MgNbNi4 [F-43m] / DFT (r2SCAN) / bulk modulus 187 GPa